First-principles data

When a native Ni interstitial in dinickel silicide (space group Pnma, no. 62) (Ni-Ni split interstitial at an Ni site, axis close to ⟨010⟩) is calculated with RPBE + dilute-defect thermodynamics with r2SCAN vibrations (remark: not checked against measurements), the log10 of the equilibrium concentration per lattice site at 400 °C (stoichiometric crystal) is -19.7, the log10 of the equilibrium concentration per lattice site at 400 °C (0.2 at.% excess Ni) is -18.4 and the log10 of the equilibrium concentration per lattice site at 400 °C (0.2 at.% excess Si) is -23.5. When an intermediate of the gas-phase ligand exchange Rh(Me-amd)(CO)2 + BH3 → RhH(CO)2 + BH2N(C(CH3)(NCH3))(CH3) (singlet, with both the old and the new bonds; Me-amd: N,N'-dimethylacetamidinate) is calculated with ωB97X-D3(BJ), the Rh-N distance (bond that the reaction breaks) is 2.06 Å, the Rh-N Mayer bond order (bond that the reaction breaks) is 0.38, the B-H distance (bond that the reaction breaks) is 1.29 Å, the B-H Mayer bond order (bond that the reaction breaks) is 0.71, the Rh-H distance (bond that the reaction forms) is 1.88 Å and the Rh-H Mayer bond order (bond that the reaction forms) is 0.27. When wurtzite ZnO with Li on 16.7% of the cation sites and Y on 16.7% of the cation sites (stress-free, one quasi-random Zn32Li8Y8O48 cell) is calculated with r2SCAN+rVV10 (remark: not checked against measurements), the lattice constant a is 3.331 Å and the lattice constant c is 5.066 Å. We ran transition-state theory on rev-vdW-DF2//r2SCAN+rVV10 on the reaction [C4H9S]* + MoF6 → F* + [C4H9S]MoF5* at a full inhibitor layer of butanethiol (bound by BuSH → C4H9S* + ½ H2; 5.6 per nm²) on clean TiN(100) (at a gas pressure of 10 Pa, in a 1.78 nm² simulation cell) (remark: not checked against measurements; from a constrained structure, not a true saddle; its electronic state is in doubt; the adsorbed precursor is ionized, so this holds only at about one per cell; the reference layer relaxed to a lower form; the top may be a constrained point on the way into the layer; with estimated vibrations) and found that its Arrhenius activation energy of the reaction from the adsorbed state (400 °C) is 2.03 eV and its log10 of the rate constant of the reaction from the adsorbed state in s⁻¹ (400 °C) is -3.0.